Si2CN4 (Aea2), interstitial Cr; DD-RSH-CAM (remark: a lower state may be missing; a further charge may be stable; the carriers may be the host's own; a charge may not be stable; this method missed its lab check); lowest charge state that is stable: -4 e